Calculated properties

Compound, Case, Method, Remark, Theoretical minimum direct band gap [eV]
WSTe, "ultrathin sheet, two layers, parallel, S over W", PBE+D3(BJ), -, 0.596
gallium(II) selenide, ultrathin sheet, HSE06, -, 3.056
InGaSe2, "ultrathin sheet, two layers, parallel, Se over Se", HSE06, -, 2.071
copper iodide, "ultrathin sheet, two layers, turned 180°, I over a hollow", HSE03, -, 2.888
antimony triselenide, "ultrathin sheet, two layers, turned 180°, Se over a deeper Se", PBE0@PBE, -, 1.011
tungsten diselenide, ultrathin sheet, HSE06@PBE, -, 2.284
MoSeTe, "ultrathin sheet, two layers, turned 180°, Te over Mo", revPBE, -, 0.722
indium monosulfide, ultrathin sheet, HSE03, -, 2.699
PtSSe, ultrathin sheet, r2SCAN, -, 1.865
InGaTe2, ultrathin sheet, HSE06@PBE, -, 2.018
bismuth(III) telluride, "ultrathin sheet, two layers, turned 180°, Te over a deeper Te", PBE+D3(BJ), -, 0.667
gallium(II) sulfide, "ultrathin sheet, two layers, parallel, S over Ga", LDA, -, 2.074
SiSSe, "ultrathin sheet, two layers, turned 180°, Se over Si", r2SCAN+D3(BJ), -, 1.496
tungsten telluride, "ultrathin sheet, two layers, turned 180°, Te over W", LDA (VWN), -, 1.037
platinum diselenide, "ultrathin sheet, two layers, parallel, Se over Pt", HSEsol, -, 1.641
ZrSSe, "sheet, two layers, parallel, Se over Se", HSE06, -, 1.954
AsSbSe2Te, "ultrathin sheet, two layers, turned 180°, Se over Te", PBEsol+D3(BJ), doubtful, 0.500
cadmium(II) chloride, ultrathin sheet, HSE06, -, 5.121
indium monotelluride, ultrathin sheet, HSE06, -, 2.400
thallous oxide, "ultrathin sheet, two layers, parallel, Tl over Tl", SCAN, -, 0.810
Bi2Te2Se, "ultrathin sheet, two layers, parallel, Te over Bi", HSE06, -, 1.044
indium monoselenide, "ultrathin sheet, two layers, turned 180°, Se over Se", HSE06, -, 2.060
SnSSe, ultrathin sheet, revPBE+D3, -, 1.440
WSeTe, "ultrathin sheet, two layers, parallel, Te over Se", HSE06@PBE, -, 1.559
Ga2TeSe, "ultrathin sheet, two layers, parallel, Te over a hollow", HSE06@PBE, -, 1.654
InGaS2, "ultrathin sheet, two layers, turned 180°, S over a hollow", LDA, -, 1.337
InGaSeTe, "ultrathin sheet, two layers, turned 180°, Te over In", r2SCAN+D3(BJ), -, 1.541
GeBi2SeTe3, ultrathin sheet, HSE03, -, 1.165
InSbSe2Te, "ultrathin sheet, two layers, parallel, Te over Se", r2SCAN, doubtful: the gap is so narrow that the bands may be crossed or inverted, 0.623
PbI2, sheet, SCAN, -, 3.183
BiSbSe2Te, "ultrathin sheet, two layers, turned 180°, Se over Te", r2SCAN+D3(BJ), -, 0.885
HfSSe, "ultrathin sheet, two layers, turned 180°, S over S", PBE, -, 1.544